According to HSE06, a Hf atom (bonded to 6 O at 2.05 to 2.27 Å and 1 F at 2.12 Å; bonded to the added F; 1.5 Å into the amorphous HfO2 from the interface) at an O vacancy with added F (charge +1; 0.1 Å into the amorphous Al2O3 from the interface) in a stack of amorphous HfO2 film on amorphous Al2O3 (remark: one small model of the interface; includes a wider rearrangement of the stack; atoms move off their sites) has an intrinsic-atomic-orbital (IAO) charge of Hf (ground state) of 1.63 e. At the rev-vdW-DF2 level, Pt(PF3)* on Pt(111) (remark: this method missed its lab check) shows a formation energy (against Pt(s), HF(g), PH3(g) and H2(g)) of -2.23 eV. According to PBEsol, the band of the symmetric Mo-O stretch of O bonded to Mo and three Zn (mixed with the Zn-O stretch of O bonded to Mo and three Zn; one mode per cell) at the reacting site after the step MoO2Cl2 → MoO2Cl* + Cl* on bare wz-ZnO(10-10) (1.3 nm² cell) (remark: the product may have lower forms) has a mean length of the stretching bonds of 1.981 Å. According to HSE06 ΔSCF on r2SCAN+rVV10 geometries, an F atom (bonded to Si, and to Zr of the surface; F-Si 1.67 Å, F-surface Zr 2.35 Å) of intact adsorbed SiF4 on bare monoclinic ZrO2(-111) (coverage 0.75 per nm²) (remark: not checked against measurements; at best metastable, as a reacted form is lower) has a core-level F 1s binding-energy shift (relative to F bonded to Si in gaseous SiF4) of -2.76 eV. According to r2SCAN+rVV10, SiH3(NiPr2)/Cl/Si0.5Ge0.5(100)-(2×1) with 1 ML Cl, i.e. one Cl per surface dimer atom (coverage 0.82 per nm², intact) (remark: one random arrangement of the alloy; at best metastable, as a reacted form is lower in r2SCAN+rVV10) has a net Bader charge on the adsorbate of 0.02 e and a vacuum level shift on adsorption of -0.19 eV. According to HSE06, Au_Zn in magnesium zinc selenide MgZnSe2 [P-4m2, no. 115] (an ordered alloy) has a highest stable charge of 1 e and a lowest stable charge of -1 e. At the optB86b-vdW on r2SCAN geometries level, Ir on Al's site in Ni2Al3 [P-3m1] (the lowest of the inequivalent sites) (remark: not checked against measurements) shows a solution energy (against bulk Ir and bulk Al) of 1.29 eV. According to HSE06 ΔSCF on r2SCAN+rVV10 geometries, an O atom (in HO2; bonded to O, and to 2 In of the surface) of reacted H2O2 (split into HO2 (on In) and H (on O)) on In2O3(111) (bixbyite, clean surface) (coverage 0.56 per nm²) (remark: not checked against measurements; other products may be lower; less sure, as electrons probably drifted into a level that the hole pulls down) has a core-level O 1s binding-energy shift (relative to O bonded to H and O in gaseous H2O2) of -3.46 eV. At the HSE06 ΔSCF on r2SCAN+rVV10 geometries level, a Cl atom (bonded to Ge of the surface; one of 2 alike) of reacted Cl2 (split into 2 × Cl (on Ge)) on (2×1)-reconstructed Ge(100) surface with each dimer atom capped by one H (coverage 0.78 per nm²) (remark: not checked against measurements; other products may be lower) shows a core-level Cl 2p3/2 binding-energy shift (relative to Cl bonded to Cl in gaseous Cl2) of -4.73 eV. According to PBEsol on HSE06 geometries, a Si vacancy (charge 0; 2.5 Å into the Si from the interface; nearest its centre are N at 1.5 Å, Si at 1.8 Å and Si at 2.1 Å) in a stack of Si3N4 on Si(001) (remark: atoms' shifts narrowly missed their lab check; one small model of the interface; atoms move off their sites) has an initial-state Si 2p binding-energy shift caused by the defect (one atom 3.9 Å from the defect's centre, the lower in value of 2 sorts there) of 0.08 eV, an initial-state Si 2p binding-energy shift caused by the defect (one atom 3.9 Å from the defect's centre, the higher in value of 2 sorts there) of 0.29 eV, an initial-state N 1s binding-energy shift caused by the defect (one atom 4.0 Å from the defect's centre) of 0.64 eV, an initial-state Si 2p binding-energy shift caused by the defect (one atom 4.0 Å from the defect's centre, the lower in value of 2 sorts there) of -0.18 eV and an initial-state Si 2p binding-energy shift caused by the defect (one atom 4.0 Å from the defect's centre, the higher in value of 2 sorts there) of 0.11 eV. At the RPBE//rev-vdW-DF2 level, the reaction Rh(C2H4)2(acac)* → Rh(C2H4)2* + acac* on Rh(111) precovered with 10.2 H per nm² (1.57 nm² cell, acac: acetylacetonate) (remark: any barrier to entering the layer is left out) shows an energy of the transition state relative to the gas-phase reactant of 1.28 eV. At the HSE06//r2SCAN+rVV10 level, the reaction Cl(g) → Cl(surface) on Cl/diamond(100), coverage 15.8 Cl nm⁻², adsorbed on the clean 2×1 reconstruction with symmetric dimers (1.01 nm² cell) (remark: r2SCAN+rVV10 missed its lab check on metals; a rebuilt layer, which a real surface needn't reach; r2SCAN+rVV10's magnetism here may be an artefact) shows a mean reaction energy (from zero up to this coverage) of -2.05 eV. According to ωB97M-V/SMD//B3LYP-D4 with no outer waters, [Fe(C2H8N2)(OH)(H2O)3]+ in aqueous media (distorted octahedral, quintet, ligand bound by 2 amine N; ligand, in any protonation state: ethylenediamine) has a HOMO energy of -8.021 eV, a LUMO energy (may be a diffuse state) of 0.541 eV, a continuum solvation energy of -318.0 kJ/mol and a dipole moment (about the center of mass) of 7.51 D. According to ωB97M-V with measured sublimation enthalpies and rev-vdW-DF2's formation energy of the solid, the reaction 10 Ti(CH3)Cl3(g) + Si2Cl6(g) + 5 H2(g) → TiSi2(s) + 9 TiCl4(g) + 10 CH4(g) (remark: this method missed its lab check) has a reaction enthalpy at 298 K of -9.28 eV. According to LAK on r2SCAN geometries, an O atom (bonded to 2 In and 2 Zn; 2.95 Å from the defect) at an O vacancy (charge +2; the missing O was bonded to 2 In and 2 Zn; nearest metals Zn at 2.2 Å, In at 2.5 Å, Zn at 2.6 Å, In at 2.6 Å and Zn at 3.3 Å) in amorphous In-Zn-O with In:Zn = 1:2 (remark: such values missed their lab check; a learned potential made the glass) has a quadrupole coupling C_Q of ¹⁷O of -2.33 MHz. At the r2SCAN level, an added W atom in a-Ga2O3 (charge +5, mean over cells) (remark: a learned potential made the glass; a saddle is unconfirmed; charge or spin leaves the guest in some cells) shows a Bader charge of W (at the transition state of migration) of 2.88 e, a net spin moment (at the transition state of migration) of 1 μB, a distance from W to its nearest atom (at the transition state of migration) of 1.76 Å and a strain energy of the glass (at the transition state of migration) of 17.97 eV. At the DD-PBE0 on HSE06 geometries level, the Ti_Si–O_i pair in 4H-silicon carbide (4H polytype, charge +1, spin 1/2, on the quasi-cubic site of Si, about Cs symmetry, nucleus: C with 4 Si at 1.88 to 1.89 Å, 2.9 Å from the atom with the most spin, mean of 2 alike) shows an isotropic ¹³C hyperfine coupling a of 14.2 MHz, an axial ¹³C hyperfine coupling b (A∥ = a + 2b) of 4.86 MHz and a net spin on the atom (in its Voronoi cell) of 0.044 electrons. At the r2SCAN+rVV10 level, the band of the antisymmetric C-H stretch of CH2 bonded to N and Ru (one mode per cell) at the reacting site after the step NMe2* → MeN=CH2* + H* (earlier: NMe2 is adsorbed alone) on clean (0001) surface of ruthenium (1.0 nm² cell) (remark: the product may have lower forms) shows a mean length of the stretching bonds of 1.100 Å and a Cartesian force constant between the bond's two atoms (along the bond) of 27.9 eV/Å². According to ωB97X-D3(BJ), the first-order saddle point on the gas-phase ligand-exchange pathway from Mo(CH2CHCH2)4 + Al(CH3)3 to Mo(CH2CHCH2)3(CH3) + Al(CH2CHCH2)(CH3)2 (singlet path) has a Al-C distance (forming bond) of 2.13 Å and a Al-C Mayer bond order (forming bond) of 0.77. According to r2SCAN+rVV10, the band of the bend of NH bonded to two Si (the 3rd highest in wavenumber of 3 such; one mode per cell) at the reacting site after the step N-H* + HfBr4 → N-HfBr3* + HBr on β-Si3N4(0001) with 6.0 NH2/nm² and 6.0 NH/nm² (1.5 nm² cell) (remark: such values missed their lab check in r2SCAN+rVV10; the product may have lower forms) has a harmonic wavenumber of 792 cm-1. According to PBEsol, the band of the antisymmetric deformation of CH3 bonded to Si (6 modes per cell) at the reacting site before the step O-SiMe3* + TiCl4 → O-TiCl3* + SiMe3Cl (earlier: SiMe3(NMe2) binds at O-H and loses NMe2 as HNMe2) on hydroxylated (0001) surface of α-Al2O3 at a bridging OH coverage of 15.3 nm⁻² (1.4 nm² cell) (remark: such values missed their lab check in r2SCAN+rVV10) has a harmonic wavenumber (intensity-weighted mean) of 1418 cm-1. At the r2SCAN with half a core hole level, an O atom (neighbours Zn at 1.98 Å (which has 4 O), In at 2.10 Å (5 O), In at 2.26 Å (5 O), In at 2.28 Å (5 O)) in amorphous In-Ga-Zn oxide (In:Ga:Zn = 5:1:3) (defect-free, quenched sample 5, 1 eV broadening, energy scale calibrated to ZnO's measured peak) (remark: such values missed their lab check; a learned potential made the glass) shows an onset of the O K-edge absorption (where the cross-section reaches 0.25 Mb) of 531.42 eV, a centroid of the O K-edge absorption (over 528 to 548 eV) of 538.45 eV, a peak energy of the O K-edge absorption (1st of 2 peaks) of 533.9 eV and a peak energy of the O K-edge absorption (2nd of 2 peaks) of 540.0 eV. According to HSE06, N_O near the a-Al2O3/a-InGaZnO4 interface (1.4 Å into the amorphous Al2O3 from interface 2, at a site bonded to 3 Al) (remark: one site in one model; a metastable level; the glass itself may hold the carrier; this method missed its lab check) has a transition level above valence band of amorphous InGaZnO4 (+1/0) of 0.82 eV, a transition level below conduction band of amorphous InGaZnO4 (+1/0) of 1.80 eV, a transition level above valence band of amorphous Al2O3 (+1/0) of 0.64 eV and a transition level below conduction band of amorphous Al2O3 (+1/0) of 4.80 eV. At the ωB97M-V/C-PCM//B3LYP-D4 level, H3O⁺-mediated Al–O bond hydrolysis in AlF2(H2O)–OAl(OH)2(H2O) (Al2O3 cluster model) in aqueous solution (3 further explicit waters, etchant at 1 mol/L, hydrolysis) (remark: this method missed its lab check; the metal has fewer neighbors than in many solids, so may react far more easily than its film; the metal may hold too few waters; ωB97M-V's barriers on metals are below measured ones; forms with a further bridge, which can be much lower, were left out) shows a Gibbs energy barrier at 25 °C (largest rise from the reactants or any minimum reached first) of 40.6 kJ/mol and a log10 of the Eyring rate per bond in s⁻¹ (25 °C, 1 mol/L of etchant) of 5.7.